Simulation summary

compound & symmetry & method & screening parameter [Å⁻¹] \\
\hline
ZnAlAsS & Pmm2 & a fit to the RPA's screening (on r2SCAN's bands) & 1.22 \\
LuAP (LuAP) & - & a fit to the RPA's screening (on r2SCAN's bands) & 1.52 \\
La₂OS₂ & P2₁/c & a fit to the RPA's screening (on r2SCAN's bands) & 1.32 \\
Sr₃Sc(BO₃)₃ & R-3 & a fit to the RPA's screening (on r2SCAN's bands) & 1.44 \\
CaHf(AsO₄)₂ & C2/m & a fit to the RPA's screening (on r2SCAN's bands) & 1.38 \\
Ga2TiO5 & Cmcm & a fit to the RPA's screening (on r2SCAN's bands) & 1.40 \\
Ba₃Ga₄O₉ & P-1 & a fit to the RPA's screening (on r2SCAN's bands) & 1.32 \\
ferroelectric LiNbO3 & R3c & a fit to the RPA's screening (on r2SCAN's bands) & 1.40 \\
double perovskite strontium magnesium tungstate & I4/m & a fit to the RPA's screening (on r2SCAN's bands) & 1.45 \\
Mg2AsN3 & Cmc21 & a fit to the RPA's screening (on r2SCAN's bands) & 1.35 \\
Si₂TeS₂ & Cc & a fit to the RPA's screening (on r2SCAN's bands) & 1.12 \\
CaMg2As2 & P-3m1 & a fit to the RPA's screening (on r2SCAN's bands) & 1.17 \\
SrMg₂Sb₂ & P-3m1 & a fit to the RPA's screening (on r2SCAN's bands) & 1.12 \\
Zn2TeS & I-42d & a fit to the RPA's screening (on r2SCAN's bands) & 1.23 \\
Al₂(SeO₄)₃ (aluminum selenate) & R-3 & a fit to the RPA's screening (on r2SCAN's bands) & 1.37 \\
tetragonal cesium azide & - & a fit to the RPA's screening (on r2SCAN's bands) & 1.27 \\
rock-salt magnesium sulfide & Fm-3m & a fit to the RPA's screening (on r2SCAN's bands) & 1.28 \\
MgCd₂S₃ & Cmc2₁ & a fit to the RPA's screening (on r2SCAN's bands) & 1.22 \\
LaSbS3 & Pnma & a fit to the RPA's screening (on r2SCAN's bands) & 1.25 \\
palmierite-type Ba3Nb2O8 & R-3m & a fit to the RPA's screening (on r2SCAN's bands) & 1.36 \\
marcasite-type RuAs2 & Pnnm & a fit to the RPA's screening (on r2SCAN's bands) & 1.43 \\
La₂CuInSe₅ & Pnma & a fit to the RPA's screening (on r2SCAN's bands) & 1.26 \\
HgSnS₃ & C222₁ & a fit to the RPA's screening (on r2SCAN's bands) & 1.20 \\
AgCd₂GaS₄ & Pmn2₁ & a fit to the RPA's screening (on r2SCAN's bands) & 1.24 \\